Computed values

Task: estimate the PBEsol+DMFT result for Ni3FePt4 in P4/mmm.
Answer: largest lasting moment of a d shell in the paramagnet 2.692 μB and largest instantaneous moment of a d shell 2.901 μB

Q: What does PBEsol+DMFT give for Hf2CrIr in P4/mmm?
A: The largest lasting moment of a d shell in the paramagnet is 0.947 μB, the largest instantaneous moment of a d shell is 2.172 μB and the mass enhancement of the quasiparticles is 1.638.

Q: What does PBEsol+DMFT give for RhAl2 in Fm-3m?
A: The largest lasting moment of a d shell in the paramagnet is 0.035 μB, the largest instantaneous moment of a d shell is 1.061 μB and the mass enhancement of the quasiparticles is 1.027.

Task: estimate the PBEsol+DMFT result for Pd3Cd in Pm-3m.
Answer: largest lasting moment of a d shell in the paramagnet 0.045 μB, largest instantaneous moment of a d shell 0.557 μB and mass enhancement of the quasiparticles 1.067

Task: estimate the PBEsol+DMFT result for NaNbS2 in P-6m2.
Answer: largest lasting moment of a d shell in the paramagnet 0.000 μB and largest instantaneous moment of a d shell 1.656 μB

Q: What does PBEsol+DMFT give for Hf2VS6 in R-3 (+3% biaxial strain in the (0001) plane, other dimensions held)?
A: The largest lasting moment of a d shell in the paramagnet is 1.140 μB, the largest instantaneous moment of a d shell is 1.921 μB and the mass enhancement of the quasiparticles is 2.118.

Task: estimate the PBEsol+DMFT result for TiCrIrZn in F-43m (-3% uniaxial strain along [001], other dimensions held).
Answer: largest lasting moment of a d shell in the paramagnet 2.994 μB and largest instantaneous moment of a d shell 3.317 μB

Q: What does PBEsol+DMFT give for Mo6Co7 μ phase?
A: The largest lasting moment of a d shell in the paramagnet is 0.540 μB, the largest instantaneous moment of a d shell is 1.800 μB and the mass enhancement of the quasiparticles is 1.437.

Q: What does PBEsol+DMFT give for Zr3Co2Ga3 in P-62m?
A: The largest lasting moment of a d shell in the paramagnet is 0.126 μB, the largest instantaneous moment of a d shell is 1.429 μB and the mass enhancement of the quasiparticles is 1.149.

Task: estimate the PBEsol+DMFT result for NiAuAgIn2 in P3m1 (-1% uniaxial strain along [11-20]).
Answer: largest lasting moment of a d shell in the paramagnet 0.111 μB, largest instantaneous moment of a d shell 0.976 μB and mass enhancement of the quasiparticles 1.275

Task: estimate the PBEsol+DMFT result for Mn8C in Fm-3m.
Answer: largest lasting moment of a d shell in the paramagnet 1.255 μB, largest instantaneous moment of a d shell 2.459 μB and mass enhancement of the quasiparticles 1.910

Q: What does PBEsol+DMFT give for V2Se3 in R-3?
A: The largest lasting moment of a d shell in the paramagnet is 2.010 μB and the largest instantaneous moment of a d shell is 2.481 μB.

Q: What does PBEsol+DMFT give for HfTiZn4Al6 in I-42m?
A: The largest lasting moment of a d shell in the paramagnet is 0.194 μB, the largest instantaneous moment of a d shell is 1.696 μB and the mass enhancement of the quasiparticles is 1.064.

Task: estimate the PBEsol+DMFT result for Ca2Fe2N3 in C2/m (-0.8% uniaxial strain along [010]).
Answer: largest lasting moment of a d shell in the paramagnet 1.071 μB, largest instantaneous moment of a d shell 2.187 μB and mass enhancement of the quasiparticles 2.180

Q: What does PBEsol+DMFT give for Co3Si in P63/mmc?
A: The largest lasting moment of a d shell in the paramagnet is 0.270 μB, the largest instantaneous moment of a d shell is 1.434 μB and the mass enhancement of the quasiparticles is 1.538.

Task: estimate the PBEsol+DMFT result for MnS2 in P63mc (-2.4% biaxial strain in the (0001) plane).
Answer: largest lasting moment of a d shell in the paramagnet 2.704 μB and largest instantaneous moment of a d shell 3.023 μB

Task: estimate the PBEsol+DMFT result for VRe2 in Fd-3m (on the lattice of VMn2).
Answer: largest lasting moment of a d shell in the paramagnet 0.302 μB, largest instantaneous moment of a d shell 1.840 μB and mass enhancement of the quasiparticles 1.193

Task: estimate the PBEsol+DMFT result for RbKMoCl4Br2 in C2 (+2.4% uniaxial strain along [001]).
Answer: largest lasting moment of a d shell in the paramagnet 1.866 μB and largest instantaneous moment of a d shell 2.282 μB

Q: What does PBEsol+DMFT give for V5Pt7 in C2/m?
A: The largest lasting moment of a d shell in the paramagnet is 0.432 μB, the largest instantaneous moment of a d shell is 1.931 μB and the mass enhancement of the quasiparticles is 1.319.

Task: estimate the PBEsol+DMFT result for α2-Ti3Al (-1% biaxial strain in the (11-20) plane).
Answer: largest lasting moment of a d shell in the paramagnet 0.166 μB, largest instantaneous moment of a d shell 1.671 μB and mass enhancement of the quasiparticles 1.217

Q: What does PBEsol+DMFT give for SrPdCuGe2 in I-4m2?
A: The largest lasting moment of a d shell in the paramagnet is 0.025 μB, the largest instantaneous moment of a d shell is 0.692 μB and the mass enhancement of the quasiparticles is 1.006.

Task: estimate the PBEsol+DMFT result for MnZnF4 in Pnc2 (remark: not the ground state).
Answer: largest lasting moment of a d shell in the paramagnet 4.922 μB and largest instantaneous moment of a d shell 4.929 μB

Task: estimate the PBEsol+DMFT result for TaCoNiGa in F-43m.
Answer: largest lasting moment of a d shell in the paramagnet 0.352 μB, largest instantaneous moment of a d shell 1.442 μB and mass enhancement of the quasiparticles 1.403

Q: What does PBEsol+DMFT give for InMo in P4/nmm?
A: The largest lasting moment of a d shell in the paramagnet is 0.080 μB, the largest instantaneous moment of a d shell is 1.764 μB and the mass enhancement of the quasiparticles is 1.108.

Q: What does PBEsol+DMFT give for 1T-NbTe2 (-2.4% uniaxial strain along [11-20])?
A: The largest lasting moment of a d shell in the paramagnet is 0.211 μB, the largest instantaneous moment of a d shell is 1.771 μB and the mass enhancement of the quasiparticles is 1.146.

Q: What does PBEsol+DMFT give for L10 NiFe in P4/mmm (remark: not the ground state)?
A: The largest lasting moment of a d shell in the paramagnet is 2.006 μB and the largest instantaneous moment of a d shell is 2.461 μB.

Q: What does PBEsol+DMFT give for Na2Nb2Se3Te in P3m1?
A: The largest lasting moment of a d shell in the paramagnet is 0.066 μB and the largest instantaneous moment of a d shell is 1.728 μB.

Task: estimate the PBEsol+DMFT result for TaMoSi2C4 in P3m1 (P3m1 order with 40% unlike pairs).
Answer: largest lasting moment of a d shell in the paramagnet 0.201 μB, largest instantaneous moment of a d shell 1.762 μB and mass enhancement of the quasiparticles 1.081

Task: estimate the PBEsol+DMFT result for IrRu4Ag in P3m1.
Answer: largest lasting moment of a d shell in the paramagnet 0.153 μB, largest instantaneous moment of a d shell 1.592 μB and mass enhancement of the quasiparticles 1.144

Q: What does PBEsol+DMFT give for MnFe2Zn in P4/mmm?
A: The largest lasting moment of a d shell in the paramagnet is 2.186 μB and the largest instantaneous moment of a d shell is 2.744 μB.

Task: estimate the PBEsol+DMFT result for Ti2SnSe6 in P-31m (at 0.5 GPa).
Answer: largest lasting moment of a d shell in the paramagnet 0.049 μB, largest instantaneous moment of a d shell 1.449 μB and mass enhancement of the quasiparticles 1.061

Q: What does PBEsol+DMFT give for MnGe2 in I4/mcm?
A: The largest lasting moment of a d shell in the paramagnet is 1.168 μB, the largest instantaneous moment of a d shell is 2.198 μB and the mass enhancement of the quasiparticles is 2.452.